First-principles data

Compound, Theory, Remark, Barrier to migration [eV]
diffusion of the pair of substitutional Cl and a vacancy on Ir sites in bulk CsCl-type IrAl, RPBE, not checked against measurements, 4.41